compound & theory & remark & adatom binding energy relative to the free atom (negative = bound) [eV] \\
\hline
lone Co adatom on two epitaxial Pt monolayers strained to the in-plane lattice of the underlying Ir(111) & PBEsol & the same calculation in r2SCAN+rVV10 missed its lab check on metal adatoms; the added element's arrangement is assumed & -4.219 \\
single Mn atom adsorbed on the Cu(100) surface at a biaxial tensile strain of 3% & r2SCAN+rVV10 & this method missed its lab check on metal adatoms & -2.851 \\
a single Co adatom on Ru(0001) with Zr in a quarter of its top layer & PBEsol & the same calculation in r2SCAN+rVV10 missed its lab check on metal adatoms; the added element's arrangement is assumed & -5.236 \\
lone Ga ad-atom on Ag(111) & r2SCAN+rVV10 & this method missed its lab check on metal adatoms & -2.402 \\
isolated Cu adatom on Pt(111) under 3% biaxial compressive strain & RPBE & the same calculation in r2SCAN+rVV10 missed its lab check on metal adatoms & -2.668 \\
a single Ta adatom on Rh(111) under 3% of biaxial compression & RPBE & the same calculation in r2SCAN+rVV10 missed its lab check on metal adatoms & -7.042 \\
a single C adatom on monolayer MoSe2 & HSE06+D3(BJ)//r2SCAN+rVV10 & not checked against measurements; the adatom is metastable, as it's lower once it enters or rearranges the surface & -4.114 \\
lone B ad-atom on Ta(110) & r2SCAN+rVV10 & not checked against measurements & -6.666 \\
isolated Cu adatom on Al(111) with 25% Pb in the top layer & RPBE & the same calculation in r2SCAN+rVV10 missed its lab check on metal adatoms; the adatom is metastable, as it's lower once it enters or rearranges the surface; the added element's arrangement is assumed & -2.575 \\
single Nb adatom on uncoated RuAl(110) & r2SCAN+rVV10 & this method missed its lab check on metal adatoms; the program warned about an electronic state; the slab's magnetism may be an artefact & -6.326 \\
a single P adatom on bare NiSi(010), in the setting Pnma, whose b is the shortest axis & rev-vdW-DF2 & not checked against measurements; probably depends on the cell's size; the thin slab distorts; the surface is metastable, as it has a lower form & -4.781 \\
lone Rh ad-atom on W(100) & RPBE & the same calculation in r2SCAN+rVV10 missed its lab check on metal adatoms & -5.879 \\
a single W adatom on Mo(110) with Au in a quarter of its top layer & RPBE & the same calculation in r2SCAN+rVV10 missed its lab check on metal adatoms; the adatom is metastable, as it's lower once it enters or rearranges the surface; the added element's arrangement is assumed & -6.050 \\